Task: estimate the transition-state theory on r2SCAN+rVV10 result for the reaction Zr-O + NH3 → Zr-NH2 + H-O of one molecule with one Zr-O bond in ZrO₂ with an amorphous structure (attack at the Zr of one ZrO7 unit, 2.02 Å bond taken as typical, leaving O shared by 3 Zr at 107° and 145° to this bond) (remark: not checked against measurements; a learned potential made the glass; other bonds change too; includes the molecule's move from another atom, where it may react more easily; rough, as the saddle's unstable mode wasn't resolved; the attacked bond doesn't fully break; no tunnelling or back reaction).
Answer: base-10 logarithm of the ZPE-inclusive rate prefactor in s⁻¹ at 25 °C 14.0, base-10 logarithm of the ZPE-inclusive rate prefactor in s⁻¹ at 400 °C 13.6 and base-10 logarithm of the ZPE-inclusive rate prefactor in s⁻¹ at 900 °C 13.5

Task: estimate the transition-state theory on r2SCAN+rVV10 result for the reaction Si-O + NH3 → Si-NH2 + H-O of one molecule with one Si-O bond in amorphous Si4O5N2 (at one 1.62 Å bond picked as typical, with the attacked Si bonded to 3 O and 1 N, and the leaving O to 2 Si at an angle of 124° to the bond) (remark: not checked against measurements; a learned potential made the glass; the attacked bond doesn't fully break; no tunnelling or back reaction).
Answer: base-10 logarithm of the ZPE-inclusive rate prefactor in s⁻¹ at 900 °C 11.3

Q: What does transition-state theory on r2SCAN+rVV10 give for the reaction Si-O + HCl → Si-Cl + H-O of one molecule with one Si-O bond in organosilicate glass (SiCOH) with CH2 as a quarter of its bridges (modelled as Si32C16O48H32) (at one 1.63 Å bond picked as typical, with the attacked Si bonded to 3 O and 1 C, and the leaving O to 2 Si at an angle of 140° to the bond) (remark: not checked against measurements; the glass is a bond-switching model; the attacked bond doesn't fully break; no tunnelling or back reaction)?
A: The base-10 logarithm of the ZPE-inclusive rate prefactor in s⁻¹ at 900 °C is 12.0.

Q: What does transition-state theory on r2SCAN+rVV10 give for the reaction Si-O + H2O → Si-OH + H-O of one molecule with one Si-O bond in amorphous SiO2 (at one 1.63 Å bond picked as typical, with the attacked Si bonded to 4 O, and the leaving O to 2 Si at an angle of 142° to the bond) (remark: not checked against measurements; a learned potential made the glass; rough, as the saddle's unstable mode wasn't resolved; no tunnelling or back reaction)?
A: The base-10 logarithm of the ZPE-inclusive rate prefactor in s⁻¹ at 25 °C is 11.4, the lg k at 400 °C (rate constant k in s⁻¹, reactant molecule already beside the bond) is -1.8, the log10 of the rate in s⁻¹, normalized per bond, at the equilibrium gas loading for 1 bar and 400 °C is -4.7, the base-10 logarithm of the ZPE-inclusive rate prefactor in s⁻¹ at 400 °C is 10.9, the lg k at 900 °C (rate constant k in s⁻¹, reactant molecule already beside the bond) is 3.4 and the log10 of the rate in s⁻¹, normalized per bond, at the equilibrium gas loading for 1 bar and 900 °C is -0.5.

Task: estimate the transition-state theory on r2SCAN+rVV10 result for the reaction Si-O + NH3 → Si-NH2 + H-O of one molecule with one Si-O bond in SiCO glass without hydrogen (carbon content 9 at.%, represented by Si₄₂C₁₀O₆₄) (for one representative 1.66 Å Si–O bond, attacked Si coordinated by 3 O and 1 C, leaving O by 2 Si, Si–O–Si angle 129°) (remark: not checked against measurements; the glass is a bond-switching model; other bonds change too; includes the molecule's move from another atom, where it may react more easily; no tunnelling or back reaction).
Answer: base-10 logarithm of the ZPE-inclusive rate prefactor in s⁻¹ at 25 °C 13.1, lg k at 400 °C (rate constant k in s⁻¹, reactant molecule already beside the bond) -2.9, base-10 logarithm of the ZPE-inclusive rate prefactor in s⁻¹ at 400 °C 12.4, lg k at 900 °C (rate constant k in s⁻¹, reactant molecule already beside the bond) 3.4 and base-10 logarithm of the ZPE-inclusive rate prefactor in s⁻¹ at 900 °C 12.2

Q: What does transition-state theory on r2SCAN+rVV10 give for the reaction Si-F + HF → Si-F + HF of one molecule with one Si-F bond in 7 at.% F-doped silica glass (SiOF) modeled as Si₃₆F₈O₆₈ (for a single 1.58 Å bond judged typical, the attacked silicon binding fluorine at 1.58 Å and three oxygen atoms at 1.60, 1.61 and 1.61 Å, the leaving fluorine binding 1 Si) (remark: not checked against measurements; the glass is a bond-switching model; no tunnelling or back reaction)?
A: The base-10 logarithm of the ZPE-inclusive rate prefactor in s⁻¹ at 900 °C is 11.8.

Task: estimate the transition-state theory on r2SCAN+rVV10 result for the reaction Al-O + H2O → Al-OH + H-O of one molecule with one Al-O bond in Al₂O₃ with an amorphous structure (attack at the Al of one AlO5 unit, 1.95 Å bond taken as typical, leaving O shared by 3 Al at 98° and 121° to this bond) (remark: not checked against measurements; a learned potential made the glass; other bonds change too; includes the molecule's move from another atom, where it may react more easily; rough, as the saddle's unstable mode wasn't resolved; no tunnelling or back reaction).
Answer: base-10 logarithm of the ZPE-inclusive rate prefactor in s⁻¹ at 25 °C 13.5, base-10 logarithm of the ZPE-inclusive rate prefactor in s⁻¹ at 400 °C 13.0 and base-10 logarithm of the ZPE-inclusive rate prefactor in s⁻¹ at 900 °C 12.8

Task: estimate the transition-state theory on r2SCAN+rVV10 result for the reaction Ti-O + NH3 → Ti-NH2 + H-O of one molecule with one Ti-O bond in TiO₂ with an amorphous structure (one bond chosen for a low-lying TS, d(Ti–O) = 1.92 Å, ∠Ti–O–Ti = 105° and 114° from this bond, 5 O on the attacked Ti, 3 Ti on the leaving O) (remark: not checked against measurements; a learned potential made the glass; other bonds change too; includes the molecule's move from another atom, where it may react more easily; the attacked bond doesn't fully break; no tunnelling or back reaction).
Answer: base-10 logarithm of the ZPE-inclusive rate prefactor in s⁻¹ at 25 °C 14.6, base-10 logarithm of the ZPE-inclusive rate prefactor in s⁻¹ at 400 °C 13.5 and base-10 logarithm of the ZPE-inclusive rate prefactor in s⁻¹ at 900 °C 13.2

Task: estimate the transition-state theory on r2SCAN+rVV10 result for the reaction Si-C + NH3 → Si-NH2 + H-C of one molecule with one Si-C bond in a-SiCN:H with 39 at.% H (modeled as Si₃₆N₂₂C₂₈H₅₄) (one representative site, d(Si–C) = 1.9 Å, attacked Si bound to 1 N + 3 C, leaving C to 1 H + 3 Si, ∠Si–C–X = 104°, 110°, 121°) (remark: not checked against measurements; the glass is a bond-switching model; no tunnelling or back reaction).
Answer: base-10 logarithm of the ZPE-inclusive rate prefactor in s⁻¹ at 25 °C 15.8, lg k at 400 °C (rate constant k in s⁻¹, reactant molecule already beside the bond) -5.0, log10 of the rate in s⁻¹, normalized per bond, at the equilibrium gas loading for 1 bar and 400 °C -14.9, base-10 logarithm of the ZPE-inclusive rate prefactor in s⁻¹ at 400 °C 14.2, lg k at 900 °C (rate constant k in s⁻¹, reactant molecule already beside the bond) 2.8 and log10 of the rate in s⁻¹, normalized per bond, at the equilibrium gas loading for 1 bar and 900 °C -6.3

Q: What does transition-state theory on r2SCAN+rVV10 give for the reaction B-N + H2 → B-H + H-N of one molecule with one B-N bond in non-crystalline SiBCN with 8 atom % H (represented by Si₂₈B₂₄N₅₄C₈H₁₀) (at one representative 1.46 Å bond, attacked B coordinated to 2 N and 1 C, leaving N coordinated to 2 B and 1 Si at 113° and 137° to that bond) (remark: not checked against measurements; the glass is a bond-switching model; other bonds change too; no tunnelling or back reaction)?
A: The base-10 logarithm of the ZPE-inclusive rate prefactor in s⁻¹ at 25 °C is 8.8, the base-10 logarithm of the ZPE-inclusive rate prefactor in s⁻¹ at 400 °C is 9.2 and the base-10 logarithm of the ZPE-inclusive rate prefactor in s⁻¹ at 900 °C is 9.2.

Task: estimate the transition-state theory on r2SCAN+rVV10 result for the reaction Si-Si + HF → Si-F + H-Si of one molecule with one Si-Si bond in amorphous SiO_x network with stoichiometry x = 1.75 (represented by Si₄₀O₇₀) (one site selected for a low-lying transition state, d(Si–Si) = 2.37 Å, attacked Si with 3 O and 1 Si neighbors, leaving Si with 3 O and 1 Si, ∠ at the latter = 107°, 110° and 112° from this bond) (remark: not checked against measurements; the glass is a bond-switching model; other bonds change too; the highest of 2 saddles; a higher saddle may lie on the way; no tunnelling or back reaction).
Answer: base-10 logarithm of the ZPE-inclusive rate prefactor in s⁻¹ at 900 °C 12.9

Q: What does transition-state theory on r2SCAN+rVV10 give for the reaction Si-H + H2 → Si-H + H2 of one molecule with one Si-H bond in hydrogenated amorphous silicon-carbon alloy (a-SiC:H) with 42 at.% H (model composition Si₄₀C₄₄H₆₀) (one representative 1.5 Å bond, attacked Si coordinated by 1 H and 3 C, leaving H by 1 Si) (remark: not checked against measurements; the glass is a bond-switching model; other bonds change too; no tunnelling or back reaction)?
A: The base-10 logarithm of the ZPE-inclusive rate prefactor in s⁻¹ at 900 °C is 11.9.

Task: estimate the transition-state theory on r2SCAN+rVV10 result for the reaction Si-O + NH3 → Si-NH2 + H-O of one molecule with one Si-O bond in porous organosilicate glass (SiCOH) with two methyl groups to three Si (modelled as Si27C18O45H54) (at one 1.64 Å bond picked for a low transition state, with the attacked Si bonded to 3 O and 1 C, and the leaving O to 2 Si at an angle of 128° to the bond) (remark: not checked against measurements; the glass is a bond-switching model; no tunnelling or back reaction).
Answer: base-10 logarithm of the ZPE-inclusive rate prefactor in s⁻¹ at 25 °C 11.5, lg k at 400 °C (rate constant k in s⁻¹, reactant molecule already beside the bond) 3.1, log10 of the rate in s⁻¹, normalized per bond, at the equilibrium gas loading for 1 bar and 400 °C -2.6, base-10 logarithm of the ZPE-inclusive rate prefactor in s⁻¹ at 400 °C 11.3, lg k at 900 °C (rate constant k in s⁻¹, reactant molecule already beside the bond) 6.5 and log10 of the rate in s⁻¹, normalized per bond, at the equilibrium gas loading for 1 bar and 900 °C 0.8

Task: estimate the transition-state theory on r2SCAN+rVV10 result for the reaction Si-O + H2 → Si-H + H-O of one molecule with one Si-O bond in B- and P-doped silica glass with B:P:Si = 3:2:14 (simulated as Si₂₈B₆P₄O₇₅) (for one 1.6 Å Si–O bond chosen for its low-energy transition state, attacked Si coordinated by 4 O, leaving O by 2 Si, Si–O–Si angle 149°) (remark: not checked against measurements; the glass is a bond-switching model; other bonds change too; a higher saddle may lie on the way; no tunnelling or back reaction).
Answer: base-10 logarithm of the ZPE-inclusive rate prefactor in s⁻¹ at 25 °C 11.4, lg k at 400 °C (rate constant k in s⁻¹, reactant molecule already beside the bond) 0.4, log10 of the rate in s⁻¹, normalized per bond, at the equilibrium gas loading for 1 bar and 400 °C -6.7, base-10 logarithm of the ZPE-inclusive rate prefactor in s⁻¹ at 400 °C 11.8, lg k at 900 °C (rate constant k in s⁻¹, reactant molecule already beside the bond) 5.3 and log10 of the rate in s⁻¹, normalized per bond, at the equilibrium gas loading for 1 bar and 900 °C -1.1

Task: estimate the transition-state theory on r2SCAN+rVV10 result for the reaction Si-CH3 + H2 → Si-H + CH4 of one molecule with one Si-CH3 bond in organosilicate glass (SiCOH) with one methyl group to three Si (modelled as Si30C10O55H30) (at one 1.83 Å bond picked for a low transition state, with the attacked Si bonded to 3 O and 1 C, and the leaving C to 3 H and 1 Si at angles of 107°, 112° and 113° to the bond) (remark: not checked against measurements; the glass is a bond-switching model; other bonds change too; no tunnelling or back reaction).
Answer: base-10 logarithm of the ZPE-inclusive rate prefactor in s⁻¹ at 900 °C 8.1

Task: estimate the transition-state theory on r2SCAN+rVV10 result for the reaction Si-H + HF → Si-F + H2 of one molecule with one Si-H bond in amorphous hydrogenated silicon-rich nitride (SiN:H) with 13 atomic percent hydrogen (simulation cell Si₅₂N₅₆H₁₆) (one representative 1.48 Å bond, attacked Si coordinated by 1 H and 3 N, leaving H by 1 Si) (remark: not checked against measurements; the glass is a bond-switching model; no tunnelling or back reaction).
Answer: base-10 logarithm of the ZPE-inclusive rate prefactor in s⁻¹ at 25 °C 13.9, lg k at 400 °C (rate constant k in s⁻¹, reactant molecule already beside the bond) 0.7, log10 of the rate in s⁻¹, normalized per bond, at the equilibrium gas loading for 1 bar and 400 °C -2.7, base-10 logarithm of the ZPE-inclusive rate prefactor in s⁻¹ at 400 °C 12.9, lg k at 900 °C (rate constant k in s⁻¹, reactant molecule already beside the bond) 5.6 and log10 of the rate in s⁻¹, normalized per bond, at the equilibrium gas loading for 1 bar and 900 °C 1.0

Task: estimate the transition-state theory on r2SCAN+rVV10 result for the reaction Zn-O + H2O → Zn-OH + H-O of one molecule with one Zn-O bond in Zn₂SiO₄ with an amorphous structure (at one representative 1.96 Å Zn–O bond, attacked Zn coordinated by 4 O, leaving O by 1 Si and 2 Zn at 113° and 121° to that bond) (remark: not checked against measurements; a learned potential made the glass; other bonds change too; no tunnelling or back reaction).
Answer: base-10 logarithm of the ZPE-inclusive rate prefactor in s⁻¹ at 25 °C 14.3, base-10 logarithm of the ZPE-inclusive rate prefactor in s⁻¹ at 400 °C 13.7 and base-10 logarithm of the ZPE-inclusive rate prefactor in s⁻¹ at 900 °C 13.6

Q: What does transition-state theory on r2SCAN+rVV10 give for the reaction Si-H + H2O → Si-OH + H2 of one molecule with one Si-H bond in amorphous silicon nitride with 20 at.% incorporated H (SiN:H, simulated as Si₄₄N₆₂H₂₆) (for a single 1.48 Å bond judged typical, the attacked silicon binding hydrogen at 1.48 Å and three nitrogen atoms at 1.73, 1.74 and 1.81 Å, the leaving hydrogen binding 1 Si) (remark: not checked against measurements; the glass is a bond-switching model; no tunnelling or back reaction)?
A: The base-10 logarithm of the ZPE-inclusive rate prefactor in s⁻¹ at 25 °C is 13.9, the lg k at 400 °C (rate constant k in s⁻¹, reactant molecule already beside the bond) is -4.3, the log10 of the rate in s⁻¹, normalized per bond, at the equilibrium gas loading for 1 bar and 400 °C is -7.5, the base-10 logarithm of the ZPE-inclusive rate prefactor in s⁻¹ at 400 °C is 13.2, the lg k at 900 °C (rate constant k in s⁻¹, reactant molecule already beside the bond) is 3.0 and the log10 of the rate in s⁻¹, normalized per bond, at the equilibrium gas loading for 1 bar and 900 °C is -2.1.

Task: estimate the transition-state theory on r2SCAN+rVV10 result for the reaction P=O + H2O → P(OH)-OH of one molecule with one P=O bond in P-doped silica glass (PSG, atomic P/Si = 1/8, Si₃₂P₄O₇₄ supercell) (at an individual P=O group chosen for a low-lying transition state, bond distance 1.45 Å, target P bearing 4 O, the group's O linked to 1 P) (remark: not checked against measurements; the glass is a bond-switching model; no tunnelling or back reaction).
Answer: base-10 logarithm of the ZPE-inclusive rate prefactor in s⁻¹ at 900 °C 12.9

Q: What does transition-state theory on r2SCAN+rVV10 give for the reaction Si-O + NH3 → Si-NH2 + H-O of one molecule with one Si-O bond in Si₂N₂O with an amorphous structure (scissile bond of 1.63 Å chosen to give a low-energy transition structure, attacked Si center bearing 3 O and 1 N, departing O 2-fold coordinated by Si with a bond angle of 122°) (remark: not checked against measurements; a learned potential made the glass; the attacked bond doesn't fully break; no tunnelling or back reaction)?
A: The base-10 logarithm of the ZPE-inclusive rate prefactor in s⁻¹ at 25 °C is 15.2, the lg k at 400 °C (rate constant k in s⁻¹, reactant molecule already beside the bond) is 3.1, the log10 of the rate in s⁻¹, normalized per bond, at the equilibrium gas loading for 1 bar and 400 °C is 1.7, the base-10 logarithm of the ZPE-inclusive rate prefactor in s⁻¹ at 400 °C is 14.0, the lg k at 900 °C (rate constant k in s⁻¹, reactant molecule already beside the bond) is 7.4 and the log10 of the rate in s⁻¹, normalized per bond, at the equilibrium gas loading for 1 bar and 900 °C is 3.2.

Q: What does transition-state theory on r2SCAN+rVV10 give for the reaction Si-N + NH3 → Si-NH2 + H-N of one molecule with one Si-N bond in amorphous SiOCN with 11% H (modelled as Si40O40N18C10H14) (at one 1.75 Å bond picked for a low transition state and for a low product, with the attacked Si bonded to 2 O and 2 N, and the leaving N to 3 Si at angles of 125° and 126° to the bond) (remark: not checked against measurements; the glass is a bond-switching model; no tunnelling or back reaction)?
A: The base-10 logarithm of the ZPE-inclusive rate prefactor in s⁻¹ at 25 °C is 11.6, the lg k at 400 °C (rate constant k in s⁻¹, reactant molecule already beside the bond) is 2.6, the log10 of the rate in s⁻¹, normalized per bond, at the equilibrium gas loading for 1 bar and 400 °C is 1.2, the base-10 logarithm of the ZPE-inclusive rate prefactor in s⁻¹ at 400 °C is 10.8, the lg k at 900 °C (rate constant k in s⁻¹, reactant molecule already beside the bond) is 5.8 and the log10 of the rate in s⁻¹, normalized per bond, at the equilibrium gas loading for 1 bar and 900 °C is 2.8.

Task: estimate the transition-state theory on r2SCAN+rVV10 result for the reaction Si-O + H2O → Si-OH + H-O of one molecule with one Si-O bond in borosilicate glass (BSG) with 4 B atoms per 15 Si atoms (Si₃₀B₈O₇₂ cell) (at a typical Si–O–Si linkage of 140°, breaking bond 1.63 Å, target Si bonded to 4 O, leaving O to 2 Si) (remark: not checked against measurements; the glass is a bond-switching model; no tunnelling or back reaction).
Answer: base-10 logarithm of the ZPE-inclusive rate prefactor in s⁻¹ at 25 °C 12.2, lg k at 400 °C (rate constant k in s⁻¹, reactant molecule already beside the bond) -1.8, log10 of the rate in s⁻¹, normalized per bond, at the equilibrium gas loading for 1 bar and 400 °C -4.8, base-10 logarithm of the ZPE-inclusive rate prefactor in s⁻¹ at 400 °C 11.3, lg k at 900 °C (rate constant k in s⁻¹, reactant molecule already beside the bond) 3.5 and log10 of the rate in s⁻¹, normalized per bond, at the equilibrium gas loading for 1 bar and 900 °C -0.6

Q: What does transition-state theory on r2SCAN+rVV10 give for the reaction Si-O + HCl → Si-Cl + H-O of one molecule with one Si-O bond in organosilicate glass (SiCOH) with CH3/Si = 1 (Si₂₂C₂₂O₃₃H₆₆ model) (at one 1.64 Å bond picked for a low transition state, with the attacked Si bonded to O at 1.61, O at 1.64, O at 1.64 and C at 1.84 Å, and the leaving O to 2 Si at an angle of 127° to the bond) (remark: not checked against measurements; the glass is a bond-switching model; rough, as the saddle's unstable mode wasn't resolved; no tunnelling or back reaction)?
A: The base-10 logarithm of the ZPE-inclusive rate prefactor in s⁻¹ at 900 °C is 11.4.

Task: estimate the transition-state theory on r2SCAN+rVV10 result for the reaction Si-O + NH3 → Si-NH2 + H-O of one molecule with one Si-O bond in non-crystalline SiO₂ with 1 mol of OH per 6 mol of Si (simulation cell Si₃₆O₇₅H₆) (scissile bond of 1.62 Å chosen to give a low-energy product, attacked Si center 4-fold coordinated by O, departing O 2-fold by Si with a bond angle of 152°) (remark: not checked against measurements; the glass is a bond-switching model; rough, as the saddle's unstable mode wasn't resolved; no tunnelling or back reaction).
Answer: base-10 logarithm of the ZPE-inclusive rate prefactor in s⁻¹ at 900 °C 11.3

Task: estimate the transition-state theory on r2SCAN+rVV10 result for the reaction C=C + HF → C(F)-CH of one molecule with one C=C bond in a-C:H (36 at.% H, C₉₆H₅₄) (at one 1.34 Å bond picked as typical, with the attacked C bonded to 3 C, and the double bond's other C to 1 H and 2 C at angles of 118° and 118° to the bond) (remark: not checked against measurements; the glass is a bond-switching model; no tunnelling or back reaction).
Answer: base-10 logarithm of the ZPE-inclusive rate prefactor in s⁻¹ at 25 °C 14.3, lg k at 400 °C (rate constant k in s⁻¹, reactant molecule already beside the bond) 7.7, log10 of the rate in s⁻¹, normalized per bond, at the equilibrium gas loading for 1 bar and 400 °C -7.6, base-10 logarithm of the ZPE-inclusive rate prefactor in s⁻¹ at 400 °C 13.7, lg k at 900 °C (rate constant k in s⁻¹, reactant molecule already beside the bond) 10.1 and log10 of the rate in s⁻¹, normalized per bond, at the equilibrium gas loading for 1 bar and 900 °C -1.9

Task: estimate the transition-state theory on r2SCAN+rVV10 result for the reaction Si-O + NH3 → Si-NH2 + H-O of one molecule with one Si-O bond in Al₂SiO₅ with an amorphous structure (at one 1.61 Å bond between the attacked Si (bonded to 4 O) and the leaving O (bonded to 1 Si and 1 Al, bond angle 122°), selected for its low transition state) (remark: not checked against measurements; a learned potential made the glass; other bonds change too; includes the molecule's move from another atom, where it may react more easily; rough, as the saddle's unstable mode wasn't resolved; the attacked bond doesn't fully break; no tunnelling or back reaction).
Answer: base-10 logarithm of the ZPE-inclusive rate prefactor in s⁻¹ at 25 °C 13.7, base-10 logarithm of the ZPE-inclusive rate prefactor in s⁻¹ at 400 °C 13.2 and base-10 logarithm of the ZPE-inclusive rate prefactor in s⁻¹ at 900 °C 13.0

Q: What does transition-state theory on r2SCAN+rVV10 give for the reaction Si-N + HF → Si-F + H-N of one molecule with one Si-N bond in hydrogenated amorphous silicon carbonitride (SiCN:H) with 21% H (modelled as Si46N32C26H28) (at one 1.77 Å bond picked for a low transition state, with the attacked Si bonded to 1 H and 3 N, and the leaving N to 3 Si at angles of 113° and 116° to the bond) (remark: not checked against measurements; the glass is a bond-switching model; no tunnelling or back reaction)?
A: The base-10 logarithm of the ZPE-inclusive rate prefactor in s⁻¹ at 25 °C is 11.5, the base-10 logarithm of the ZPE-inclusive rate prefactor in s⁻¹ at 400 °C is 12.0 and the base-10 logarithm of the ZPE-inclusive rate prefactor in s⁻¹ at 900 °C is 12.1.

Task: estimate the transition-state theory on r2SCAN+rVV10 result for the reaction Si-O + H2O → Si-OH + H-O of one molecule with one Si-O bond in amorphous CaMgSi2O6 (at one 1.59 Å bond picked as typical, with the attacked Si bonded to 4 O, and the leaving O to 1 Si and 2 Ca at angles of 129° and 130° to the bond) (remark: not checked against measurements; a learned potential made the glass; other bonds change too; the highest of 2 saddles; includes the molecule's move from another atom, where it may react more easily; the attacked bond doesn't fully break; a higher saddle may lie on the way; no tunnelling or back reaction).
Answer: base-10 logarithm of the ZPE-inclusive rate prefactor in s⁻¹ at 25 °C 14.9, base-10 logarithm of the ZPE-inclusive rate prefactor in s⁻¹ at 400 °C 14.1 and base-10 logarithm of the ZPE-inclusive rate prefactor in s⁻¹ at 900 °C 14.0